Calculated properties

r2SCAN+rVV10 gives a polar o-phase (Pca21) HfO2 (011) film with 16 layers of metal ions and vacuum on both sides (bulk polarization along c, pristine surfaces, named by the polarization of the unrelaxed slab) (remark: not checked against measurements; the film left that phase as it relaxed, and what it became depends on the search; the phase may yet survive in DFT; a lower form may have been missed) a cation interlayer distance d_1,2, counted from the positive polar face of 1.131 Å, a cation interlayer distance d_2,3, counted from the positive polar face of 2.490 Å, a cation interlayer distance d_3,4, counted from the positive polar face of 1.282 Å, a cation interlayer distance d_4,5, counted from the positive polar face of 2.368 Å, a cation interlayer distance d_5,6, counted from the positive polar face of 1.334 Å and a cation interlayer distance d_6,7, counted from the positive polar face of 2.332 Å. r2SCAN+rVV10 predicts that a polar o-phase (Pca21) ZrO2 (101) film with 8 layers of metal ions and vacuum on both sides (polar axis along c, under +1.5% biaxial strain, 1 OH⁻ adsorbed on the positive surface and 1 H⁺ on the negative surface per 38 Å² cell) (remark: not checked against measurements) has a cation interlayer distance d_1,2, counted from the positive polar face of 1.388 Å, a cation interlayer distance d_2,3, counted from the positive polar face of 1.972 Å, a cation interlayer distance d_3,4, counted from the positive polar face of 1.760 Å, a cation interlayer distance d_4,5, counted from the positive polar face of 1.839 Å, a cation interlayer distance d_5,6, counted from the positive polar face of 1.768 Å and a cation interlayer distance d_6,7, counted from the positive polar face of 1.912 Å.